Simulation summary

WC predicts that CuZr (space group No. 221) (+3% axial strain in the [111] direction) has an electronic density of states near the Fermi level (within about 0.2 eV) of 1.367 states/eV per atom, an average vF of 3.007 10⁵ m/s, a strain energy of 6.183 meV per atom and a tension-positive uniaxial stress of 3.623 GPa. PBEsol+SOC predicts that TiFe₃Al₂ (space group No. 123) has an electronic density of states near the Fermi level (within about 0.2 eV) of 0.987 states/eV per atom, a maximum local spin moment of 0.958 Bohr magnetons and a maximum absolute site-resolved orbital moment m_orb of 0.054 Bohr magnetons. r2SCAN meta-GGA predicts that Mo₂Ir₃Co₃ (space group No. 6) has an electronic density of states near the Fermi level (within about 0.2 eV) of 0.470 states/eV per atom, a spin polarization near EF of 15.91 % and a maximum local spin moment of 1.433 Bohr magnetons. PBEsol+D3(BJ) predicts that AuAg2In4 (space group C2/m) has an electronic density of states near the Fermi level (within about 0.2 eV) of 0.394 states/eV per atom. HSE06 hybrid DFT gives InZrCu₄ (space group No. 216) an electronic density of states near the Fermi level (within about 0.2 eV) of 0.436 states/eV per atom. vdW-DF2 gives CrCu₇ (space group No. 225) an electronic density of states near the Fermi level (within about 0.2 eV) of 0.356 states/eV per atom, a spin polarization near EF of -27.94 % and a maximum local spin moment of 3.552 Bohr magnetons. r2SCAN meta-GGA predicts that Mn₃SnGe₂ (space group No. 191) has an electronic density of states near the Fermi level (within about 0.2 eV) of 0.415 states/eV per atom, a spin polarization near EF of -22.35 %, a maximum local spin moment of 2.527 Bohr magnetons and an orbital contribution to the magnetic moment of the most magnetic element of 0.014 Bohr magnetons. DFT (PBEsol) gives zirconium tritelluride (ZrTe₃) (space group No. 129) (remark: doubtful) an electronic density of states near the Fermi level (within about 0.2 eV) of 0.667 states/eV per atom. r2SCAN meta-GGA predicts that AgInSn (space group No. 12) (+2% axial strain in the [001] direction) has an electronic density of states near the Fermi level (within about 0.2 eV) of 0.438 states/eV per atom. HSE06 hybrid DFT predicts that Ti₂Rh (space group No. 139) (+1.5% axial strain in the [001] direction) has an electronic density of states near the Fermi level (within about 0.2 eV) of 0.331 states/eV per atom, an average vF of 5.512 10⁵ m/s, a strain energy of 2.222 meV per atom and a tension-positive uniaxial stress of 3.070 GPa. HSE06 hybrid DFT predicts that WCoNi₂Ge₂ (space group No. 99) (at the lattice parameters of WPdNi₂Ge₂) has an electronic density of states near the Fermi level (within about 0.2 eV) of 0.265 states/eV per atom, a spin polarization near EF of -46.77 % and a maximum local spin moment of 2.258 Bohr magnetons. rVV10 predicts that Mn5FeCo4 (space group P4/mmm) has an electronic density of states near the Fermi level (within about 0.2 eV) of 0.909 states/eV per atom, a spin polarization near EF of 78.37 % and a maximum local spin moment of 2.706 Bohr magnetons. SG4 gives PdPb₃P₄ (space group No. 121) an electronic density of states near the Fermi level (within about 0.2 eV) of 0.246 states/eV per atom. DFT-LDA predicts that MnCo₇ (space group No. 225) has an electronic density of states near the Fermi level (within about 0.2 eV) of 1.592 states/eV per atom, a spin polarization near EF of -6.12 % and a maximum local spin moment of 1.621 Bohr magnetons. DFT (PBEsol) predicts that diplatinum silicide (Pt₂Si) (space group No. 189) (applied [0001]–[1-100] shear of +3.38%) has an electronic density of states near the Fermi level (within about 0.2 eV) of 0.203 states/eV per atom, a strain energy of 5.145 meV per atom and a shear stress τ of 3.382 GPa. r2SCAN+rVV10 predicts that Pt2TaTe6 (space group C2/m) (on the lattice of Zr2TaTe6) has an electronic density of states near the Fermi level (within about 0.2 eV) of 0.502 states/eV per atom. DFT (PBEsol) predicts that dicopper tin trisulfide (Cu₂SnS₃) (space group No. 164) has an electronic density of states near the Fermi level (within about 0.2 eV) of 0.558 states/eV per atom, an isotropic shear modulus μ (Hill approximation) of 25.31 GPa, a Young's modulus (Voigt–Reuss–Hill average) of 69.82 GPa, an elastic tensor component C11 of 133.7 GPa, an elastic tensor component C12 of 79.10 GPa and an elastic tensor component C13 of 75.48 GPa. DFT-LDA predicts that MgTaRu₂ (space group No. 225) has an electronic density of states near the Fermi level (within about 0.2 eV) of 0.708 states/eV per atom and an average vF of 4.265 10⁵ m/s. HSE06 hybrid DFT predicts that ScIr₂In (space group No. 225) has an electronic density of states near the Fermi level (within about 0.2 eV) of 0.085 states/eV per atom. BEEF-vdW gives MoCo5 (space group Cmmm) (+3% biaxial strain in the (100) plane) an electronic density of states near the Fermi level (within about 0.2 eV) of 1.189 states/eV per atom, a spin polarization near EF of -49.27 % and a maximum local spin moment of 1.430 Bohr magnetons. HSE06 hybrid DFT gives In₄NSb₃ (space group No. 160) (under 1.5 GPa) an electronic density of states near the Fermi level (within about 0.2 eV) of 0.126 states/eV per atom. As measured, unstrained Mn4N (ε, Pm-3m) has an ordered moment of 3.85 μB (for Mn, 77 K, Mn I site, neutron diffraction). DFT (PBEsol) predicts that tetramanganese nitride (Mn₄N) (space group No. 221) (-0.8% axial strain in the [111] direction) (remark: doubtful) has an electronic density of states near the Fermi level (within about 0.2 eV) of 0.957 states/eV per atom, a spin polarization near EF of 59.21 %, a maximum local spin moment of 3.032 Bohr magnetons, a strain energy of 0.735 meV per atom and a tension-positive uniaxial stress of -2.878 GPa. vdW-DF-cx predicts that BaVSSe₂ (space group No. 38) (in the ferromagnetic phase) (remark: doubtful: the average over energy may be far from the value at the Fermi level itself, and can even change the other way) has an electronic density of states near the Fermi level (within about 0.2 eV) of 0.778 states/eV per atom. r2SCAN meta-GGA predicts that LiO (space group Fm-3m) has an electronic density of states near the Fermi level (within about 0.2 eV) of 1.225 states/eV per atom, an average vF of 2.543 10⁵ m/s and a relative total energy (P63/mmc phase taken as zero) of 590.5 meV per atom. OFR2 predicts that NpNi₂Si₂ (space group No. 139) (remark: not the ground state) has an electronic density of states near the Fermi level (within about 0.2 eV) of 1.163 states/eV per atom, a spin polarization near EF of 17.24 % and a maximum local spin moment of 3.333 Bohr magnetons. DFT (PBEsol) predicts that Tl₂LiMnH₆ (space group No. 164) has an electronic density of states near the Fermi level (within about 0.2 eV) of 0.309 states/eV per atom, a spin polarization near EF of -99.84 %, an isotropic shear modulus μ (Hill approximation) of 9.62 GPa, a Young's modulus (Voigt–Reuss–Hill average) of 25.05 GPa, an elastic tensor component C11 of 33.23 GPa and an elastic tensor component C12 of 9.61 GPa. r2SCAN+SOC predicts that BaPt₂P (space group No. 141) ((110) plane strained biaxially by +1.5%) has an electronic density of states near the Fermi level (within about 0.2 eV) of 0.323 states/eV per atom. DFT (PBEsol) predicts that TiAl₇ (space group No. 225) has an electronic density of states near the Fermi level (within about 0.2 eV) of 0.655 states/eV per atom, an elastic tensor component C11 of 139.0 GPa and an elastic tensor component C12 of 73.70 GPa. optB86b-vdW gives Nb3V3RhGa (space group R3) an electronic density of states near the Fermi level (within about 0.2 eV) of 1.245 states/eV per atom. WC gives LaY₂B₆ (space group No. 166) ((0001) plane strained biaxially by +1%) an electronic density of states near the Fermi level (within about 0.2 eV) of 0.429 states/eV per atom. vdW-DF3-opt1 gives WNb₂Ge₂Si₄ (space group No. 12) an electronic density of states near the Fermi level (within about 0.2 eV) of 0.277 states/eV per atom. HSE06 hybrid DFT predicts that LaAu₆Si₂ (space group No. 123) ((001) plane strained biaxially by +1.6%) has an electronic density of states near the Fermi level (within about 0.2 eV) of 0.334 states/eV per atom and a direction-averaged in-plane stress σip (positive for tension) of 0.797 GPa.